formula, space group, theory, result
Ti-Co-Sn compound Ti6CoSn2, P-62m, r2SCAN meta-GGA, "electrons per atom (filled shells, Ti 3d) 2.9; band centre from the Fermi level (filled shells, Ti 3d) -1.44 eV; electrons per atom (filled shells, Co 3d) 7.9; band centre from the Fermi level (filled shells, Co 3d) -2.34 eV; electrons per atom (filled shells, Sn 5s) 1.4; band centre from the Fermi level (filled shells, Sn 5s) -8.06 eV"
calcium tin nitride (Ca3Sn2N2), P21/m, r2SCAN meta-GGA, "electrons per atom (filled shells, Sn 5s) 1.5; band centre from the Fermi level (filled shells, Sn 5s) -7.09 eV; electrons per atom (filled shells, Sn 5p) 2.7; band centre from the Fermi level (filled shells, Sn 5p) -2.54 eV; electrons per atom (filled shells, N 2p) 4.6; band centre from the Fermi level (filled shells, N 2p) -2.58 eV"
MnZn6Ga, Amm2, r2SCAN meta-GGA, "electrons per atom (filled shells, Ga 4p) 3.4; band centre from the Fermi level (filled shells, Ga 4p) -4.03 eV"
CsVO9S2, P21/c, r2SCAN meta-GGA, "electrons per atom (filled shells, Cs 5p) 6.0; band centre from the valence band top (filled shells, Cs 5p) -5.20 eV; electrons per atom (filled shells, V 3d) 2.9; band centre from the valence band top (filled shells, V 3d) -3.67 eV; electrons per atom (filled shells, S 3p) 1.2; band centre from the valence band top (filled shells, S 3p) -5.99 eV"
yttrium tungsten ruthenium boride (Y2WRu5B2), P4/mbm, r2SCAN meta-GGA, "electrons per atom (filled shells, B 2p) 2.4; band centre from the Fermi level (filled shells, B 2p) -3.63 eV"
barium titanium oxide (BaTiO3), C2/c, r2SCAN meta-GGA, "electrons per atom (filled shells, Ba 5p) 6.0; band centre from the valence band top (filled shells, Ba 5p) -10.03 eV; electrons per atom (filled shells, Ti 3d) 2.1; band centre from the valence band top (filled shells, Ti 3d) -2.08 eV; electrons per atom (filled shells, O 2p) 5.0; band centre from the valence band top (filled shells, O 2p) -1.44 eV"
Y-In-Ga compound YInGa2, P4/mmm, r2SCAN meta-GGA, "electrons per atom (filled shells, Y 4d) 2.4; band centre from the Fermi level (filled shells, Y 4d) -2.49 eV; electrons per atom (filled shells, In 5s) 1.0; band centre from the Fermi level (filled shells, In 5s) -5.67 eV; electrons per atom (filled shells, In 5p) 1.9; band centre from the Fermi level (filled shells, In 5p) -3.51 eV"
Nb-Au-In compound Nb6AuIn, Pm-3, r2SCAN meta-GGA, "electrons per atom (filled shells, Nb 4d) 4.3; band centre from the Fermi level (filled shells, Nb 4d) -1.89 eV; electrons per atom (filled shells, Au 5d) 9.4; band centre from the Fermi level (filled shells, Au 5d) -5.65 eV; electrons per atom (filled shells, In 5s) 1.0; band centre from the Fermi level (filled shells, In 5s) -6.71 eV"